Computed values

At the HISS level, a Si dangling bond (backed by two Si and one O) with added CH3 near the interface of SiO2 on Si0.75Ge0.25(001) strained to Si (z = 0.8 Å into Si₀.₇₅Ge₀.₂₅, with z = 0 at interface 2) (remark: one site in one model; shallow levels aren't counted; a lower structure may be missing; its depth differs with its charge) shows a stable charge across the gap of Si0.75Ge0.25 of 0.00 e.